Calculated properties

compound & system & method & remark & activation energy offset from palladium self-diffusion by vacancy hopping (migration energy difference minus vacancy binding energy) [eV] \\
\hline
Sn on Pd's site in amorphous Pd80Si20 & mean over sites & r2SCAN & this method missed its lab check; a learned potential made the glass; some hops differ from the host atom's; sites were chosen for an easy hop of the host's atom & -0.44 \\